Computed values

compound, space group, case, functional, remark, "change in relaxed work of separation per Zn atom (bulk-to-surface segregation energy, negative if embrittling) [eV]", relative change in relaxed work of separation with respect to the pure crystal [%]
Co, P63/mmc, "cleavage through a sheet of Zn on Co sites in the (0001) plane, 4.78 Zn per nm² or 1 per 4 primitive cells of the plane, neutral cell, cut between atomic planes 1.98 Å apart", RPBE on rescaled PBEsol geometries, the same calculation in PBEsol missed its lab check, -0.78, -15.0